DFT results

Compound  Space group  Case  Functional  Remark  Defect formation energy E^f for a mid-gap Fermi level [eV]
monoclinic HgCd$_{2}$Se$_{3}$  Cc  cadmium self-interstitial, defect formation energy minimized over growth conditions  r2SCAN+rVV10 with HSE06 band edges  further charges may be stable  0.70
rhombohedral Ba$_{2}$LaSbO$_{6}$  R$\bar{3}$  fluorine dopant on an oxygen site, defect formation energy minimized over growth conditions  r2SCAN with HSE06 band edges  -  0.75